{"formula": "AlInGa2P3As", "sg": "Cm", "xc": "LAK", "mixing enthalpy with respect to Fmm2 In2Ga2P3As and Fmm2 Al2Ga2P3As [meV atom⁻¹]": -0.574}